DFT results

Q: What does DFT (PBE) give for a (100)-oriented tetragonal Ge5Si surface in I-4m2 (6.1 Å film, hydrogen-capped)?
A: The slab thickness between the outermost non-H nuclei is 3.981 Å and the closest contact distance among atoms other than hydrogen is 2.413 Å.